{"formula": "bare siloxane-terminated α-quartz SiO2(0001)", "case": "reaction SiH2(NEt2)2 → SiH2(NEt2)* + NEt2* (dissociative adsorption), 1.44 nm² cell", "xc": "HSE06-D3(BJ)//r²SCAN+rVV10", "remark": "one edge is a state of the slab's back", "computed band gap of the thin slab before the reaction step (surface states included) [eV]": 7.71, "highest occupied level of the slab relative to the vacuum level before the reaction [eV]": -9.72, "E_LUMO of the slab vs. vacuum (before the step) [eV]": -2.01}